Calculated properties

## BaCaBi2S4F2, sheet
PET-OMat-S+D3(BJ) (machine-learned potential) results
remark: doubtful: the cell and its end members may not have kept one structure
enthalpy of mixing from the two-dimensional end members CaBiS₂F and BaBiS₂F of the same structure type: 13.91 meV/atom

## BaCa3Bi4S8F4, sheet
PET-OMat-S+D3(BJ) (machine-learned potential) results
remark: doubtful: the cell and its end members may not have kept one structure
enthalpy of mixing from the two-dimensional end members CaBiS₂F and BaBiS₂F of the same structure type: 12.90 meV/atom